PrRhNiSnSb (space group P4/nmm) | PBEsol+SOC | magnetization M 0.45 μ_B/atom